DFT results

crystal	space group	case	theory	energy relative to the unstrained cell [meV/atom]	mean in-plane stress, positive in tension [GPa]
Ni2MnIn	Fm-3m	-2.4% biaxial strain in the (001) plane, other dimensions held	PET-OMat-S (machine-learned potential)	14.17	-7.265